DFT results

Task: estimate the RPBE result for a vacancy–indium defect pair (V(W)–In(W)) in alpha-W (in the lowest-energy configuration along its migration path) (remark: the same calculation in PBEsol missed its lab check).
Answer: relaxation volume -1.8 Å³

Task: estimate the r²SCAN-D4//ωB97X-D3(BJ) result for gas-phase ligand exchange between TiF₄ and AlCl₃ to form TiClF₃ and AlCl₂F (remark: not checked against measurements).
Answer: reaction enthalpy at 298 K 2.5 kJ/mol